DFT results

rev-vdW-DF2//r²SCAN+rVV10 gives the etch step (*Si)2SiF2 → the surface without it + SiF2(g) (SiF2 leaving; once the site has reacted with 1 F2) on Si(111) with one F bonded to every outermost Si atom (1.15 nm^2 surface supercell) (remark: r2SCAN+rVV10 missed its lab check on barriers; a lower path may exist; an adsorbed atom starts beneath the surface; other bonds change too) a reverse activation barrier relative to the adsorbed products of 0.15 eV and an Ea,overall (largest rise from any state to a later one, incl. desorption) of 2.10 eV.

rev-vdW-DF2//r²SCAN+rVV10 gives the etch step (*Ge)2(*GeBr)GeBr → (*Ge)2GeBr2 + *Ge (Br moving from its neighbour; once the site has reacted with 1 Br2) on bare Ge(100), with buckled dimers (p(2×2)) (1.28 nm² cell) (remark: r2SCAN+rVV10 missed its lab check on barriers; other bonds change too; the product isn't quite the equation's; the saddle covers only part of the step; the saddle may be that of another motion) an activation energy of the reverse reaction of 0.43 eV.

HSE06 gives O vacancy near the amorphous HfO2/amorphous InGaZn4O7 interface (1.8 Å into the amorphous InGaZn4O7 from interface 1, total charge +2, reaction: H in the O vacancy + H on a nearby anion → the vacancy + H2) (remark: one path at one site in one model; not checked against measurements) a reverse reaction barrier of 0.16 eV.

ωB97M-V//r²SCAN+rVV10 gives the reaction GaCl3(g) + H* → GaCl2* + HCl(g) (exchange with a surface group; the molecule's Cl atom bonds to the surface group's H atom, and the rest of the molecule stays on the surface) at a surface Al atom on H-covered AlN(0001) surface (fractional H surface coverage 0.75, slab supercell with 1.00 nm² surface area per side) (remark: not checked against measurements; other bonds change too) an Ea,rev (from adsorbed products) of 1.55 eV.

RPBE predicts that O vacancy near the amorphous Al2O3/amorphous InGa3Zn2O8 interface (0.8 Å into the amorphous InGa3Zn2O8 from interface 2, total charge 0, reaction: the O vacancy + H2 → 2 H on its cations) (remark: one path at one site in one model; not checked against measurements) has a reverse reaction barrier of 1.20 eV.

rev-vdW-DF2//r²SCAN+rVV10 gives the etch step (*Ge)(*Si)SiCl2 + HCl(g) → (*Si)SiCl3 + *GeH (HCl breaking the Si-Ge back bond; once the site has reacted with 1 Cl2) on Si0.5Ge0.5(100)(2×1) with one Cl per dimer atom (1.22 nm^2 surface supercell) (remark: r2SCAN+rVV10 missed its lab check on barriers; a lower path may exist; includes the strain of a crowded layer; one random arrangement of the alloy; other bonds change too) an activation energy of the reverse reaction of 1.07 eV.

r2SCAN gives dangling bond on a silicon atom with two nitrogen and one oxygen nearest neighbors, in the vicinity of the Si4O5N2/Si(001) interface (4.1 Å into the amorphous Si4O5N2 from interface 1, total charge 0, reaction: Si• + NH3 → Si-NH2 + H) (remark: one path at one site in one model; the bonds that change differ from those named; not checked against measurements) a reverse reaction barrier of 0.14 eV.

RPBE//r²SCAN+rVV10 predicts that the reaction O-AlMe2* → O-Al(CH2)* + CH4 (hydrogen transfer between ligands; following O-H* + AlMe3 → O-AlMe2* + CH4; the grafted Al is bonded to one O and one OH of the surface) on α-cristobalite SiO2(101) with 4.9 Q3 silanols (single Si-OH) per nm² (periodic surface cell, 1.63 nm²) (remark: not checked against measurements; a lower path may exist; other bonds change too) has an Ea,rev (from adsorbed products) of 4.00 eV.

HISS gives a Si dangling bond (backed by two Ge and one Si) near the interface of HfO2/SiO2 on Si0.75Ge0.25(001) strained to Si (0.6 Å into the Si0.75Ge0.25 from interface 4, the lower (001) face of Si0.75Ge0.25 against SiO2, total charge +1, reaction: Si-H + H in a bond of the channel → bare Si + H2) (remark: one path at one site in one model; an end point may not be fully relaxed; the path dips below its end; the same calculation in HSE06 missed its lab check) a reverse reaction barrier of 0.23 eV and a ΔE = E_final − E_initial of 0.65 eV.

RPBE predicts that O vacancy near the amorphous HfO2/amorphous InGaZnO4 interface (0.7 Å into the amorphous HfO2 from interface 2, total charge 0, reaction: the O vacancy + H2 → 2 H on its cations) (remark: one path at one site in one model; a lower spin state wasn't relaxed; not checked against measurements) has a reverse reaction barrier of 0.72 eV.

r²SCAN+rVV10 gives the reaction WCl5 → WCl4* + Cl* (dissociative adsorption) on Ru(0001) clean surface (periodic surface cell, 1.01 nm²) (remark: this method missed its lab check on barriers; other bonds change too) an activation energy of the reverse reaction of 0.85 eV.

HSE06 predicts that normal O site near the interface of an amorphous Al2O3 film on amorphous InGaZnO4 (0.4 Å into the amorphous Al2O3 from interface 2, total charge +1, reaction: O-H → H on another O, sought towards the channel's middle) (remark: one path at one site in one model; not checked against measurements) has a reverse reaction barrier of 0.88 eV.

rev-vdW-DF2//r²SCAN+rVV10 predicts that the etch step *Ti + *OH + HBr(g) → *Ti-Br + H2O(g) (HBr turning OH into H2O) on hydroxylated (001) surface of anatase TiO2 with 4.7 terminal OH per nm² (1.28 nm^2 surface supercell) (remark: not checked against measurements; a barrierless path may exist; a higher saddle may lie on the way; the saddle covers only a later part of the step; the saddle covers only part of the step) has a reverse activation barrier relative to the adsorbed products of 0.33 eV.

r2SCAN gives a Si dangling bond (backed by two O and one Si) near the interface of SiO2 on Si0.75Ge0.25(110) strained to Si (1.4 Å into the amorphous SiO2 from interface 1, total charge 0, reaction: Si-H + H2O → Si-OH + H2) (remark: one path at one site in one model; the products have a lower arrangement; not checked against measurements) a reverse reaction barrier of 1.73 eV and a ΔE = E_final − E_initial of -0.08 eV.

r2SCAN predicts that a Si dangling bond (backed by three Si, a centre of the Pb family) near the interface of SiO2 on Si(110) (0.7 Å into the Si from interface 2, total charge 0, reaction: Si• + H2O → Si-OH + H) (remark: one path at one site in one model; the bonds that change differ from those named; the released atom ends up bonded, not free; the products have a lower arrangement; not checked against measurements) has a reverse reaction barrier of 0.59 eV.

r2SCAN predicts that normal O site near the interface of an amorphous HfO2 film on amorphous In3GaZn2O8 (0.4 Å into the amorphous HfO2 from interface 1, total charge +1, reaction: O-H → H on another O, sought towards the channel's middle) (remark: one path at one site in one model; not checked against measurements) has a reverse reaction barrier of 0.36 eV.